Computed values

MgSnYb (space group P31m, no. 157), Ga_Sn (next to 3 Mg and 6 Yb), 1 out of 9 by HSE (remark: 4f levels left out) => calculated largest spacing between adjacent energy levels near the Fermi level 0.246 eV, calculated energy gap between occupied and unoccupied states 0.000 eV
Co3Ge4NbNiW3 (space group Pm, no. 6) by r²SCAN => ΔEf -0.06 eV per atom
Ni6Sc2Si, thin film exposing the (0001) face, ≈11-Å-thick layer, indices in the ordered crystal's lattice basis by HSE => calculated Eg 0.00 eV
CdTe7Zn6 (space group R3m, no. 160) by GGA-PBEsol => Hill-averaged shear modulus GH 22.05 GPa, Hill-averaged Young's modulus 57.46 GPa, elastic tensor component C11 82.09 GPa, elastic tensor component C12 33.17 GPa
BiTi6Zn (space group P-6m2, no. 187), neutral V_Ti (site 2 of 2), 24-atom simulation cell by rSCAN => DOS within ~0.4 eV of EF 1.137 states/eV per atom
GeLaNPd (space group P4/nmm, no. 129), (100) surface, 3.9 Å thick film by PET-MAD-S 1.6 (machine-learned potential) => surface energy per unit area 0.96 J/m²
FeNi6Ge (space group P4/mmm), neutral Ni-on-Ge antisite, 32-atom cell by optB86b-vdW => DOS within ~0.4 eV of EF 0.993 states/eV per atom, spin polarisation in the vicinity of the Fermi level -35.92 %, total magnetic moment per cell 21.1 μB, highest spin magnetic moment among all atomic sites 2.786 μB
Y4AgSeS2 (space group P2/m), neutral Se-on-S antisite (site 1 of 2), 32-atom cell by r2SCAN+SOC => DOS within ~0.4 eV of EF 0.510 states/eV per atom
Hg2InLiS4 (space group Pmn21, no. 31) by MACE-MPA-0 (machine-learned potential) => average volume per atom 25.2 Å^3/atom
Nb3Se4 (space group P63/m), Rh substituting for Nb, 1 in 12 by HSE => substitution energy 1.71 eV
Co2PtNi8 (space group C2/m), (100) surface, 12.3 Å film by r²SCAN => magnetic moment per atom 0.94 Bohr magnetons per atom
Al2GaV5 (space group I4/mmm, no. 139), (100) surface, 5.5 Å thick film by HISS (remark: doubtful: it includes the strain energy of another functional's geometry) => surface energy per unit area 2.27 J/m²